Calculated properties

| Formula | Space group | System | Functional | Remark | Result |
|---|---|---|---|---|---|
| La₂Hf₂O₇ pyrochlore | - | - | r2SCAN+rVV10 | - | shear modulus 96 GPa; Young's modulus 244 GPa |
| rhombohedral PbNb2O6 | R3m | (01-11) surface | DFT (r2SCAN) | - | surface energy 0.84 J/m2 |
| tetragonal UPt₂Zn₄ | P4₂/mnm, no. 136 | neutral missing Zn atom | DFT (r2SCAN) | - | change of the net moment by a vacancy 0.08 μB |
| triclinic Pd₄Ge | P1̄, no. 2 | (201̄)-oriented surface | RPBE | - | work function 4.68 eV |
| Pd3PtAl3Si | R3 | - | DFT (r2SCAN) | - | volume 14.3 Å³/atom |
| monoclinic C₄S₂F₁₂ | P2₁/c, no. 14 | - | r2SCAN+rVV10 | - | density 2.57 g/cm³; energy above competing phases 297 meV/atom; cohesive energy 4.05 eV/atom |
| tetragonal Co₂Al₃ | I4/mmm, no. 139 | - | DFT (r2SCAN) | - | energy of the cheapest swap of two unlike atoms 1.93 eV |
| MnIr2 | I4/mmm | - | DFT (r2SCAN) | - | largest atomic moment 3.40 μB; magnetisation 0.00 T; size of the spin polarisation at Fermi level 0.00 %; lead of parallel spins over the best other order -207 meV per magnetic atom |
| hexagonal Mn₅Si₃ | P6₃/mcm, no. 193 | (0001)-oriented surface | RPBE | - | adsorption energy of OH by RPBE -0.58 eV; adsorption energy of OOH by RPBE 2.61 eV; adsorption energy of OH less that of OOH by RPBE -3.188 eV |
| TiRh2Cu | P4/mmm | - | r2SCAN+rVV10 | - | shear modulus 92 GPa; Young's modulus 244 GPa |
| monoclinic CsYI₄ | C2/c, no. 15 | - | r2SCAN+rVV10 | - | net magnetic moment 0.00 μB/atom |
| cubic MgCo | Fd3̄m, no. 227 | - | DFT (r2SCAN) | - | formation energy 0.04 eV/atom |
| orthorhombic SiSe | Cmc2₁, no. 36 | - | hybrid DFT (HSE06) | - | computed least direct gap 1.37 eV |
| tetragonal FeAlSi | I4mm, no. 107 | - | DFT (r2SCAN) | - | root-mean-square Fermi velocity 4.93 10⁵ m/s; plasma frequency along a 3.74 eV; plasma frequency along b 3.74 eV; plasma frequency along c 1.47 eV |
| monoclinic Sr₂Zn₂As₃ | C2/m, no. 12 | - | DFT (r2SCAN) | another defect is cheaper | energy of the cheapest swap of two unlike atoms 2.48 eV |
| orthorhombic HfTi₂AlN | Cmcm, no. 63 | (001)-oriented surface | RPA, on RPBE's structures | - | adsorption energy of CO in the RPA -2.51 eV |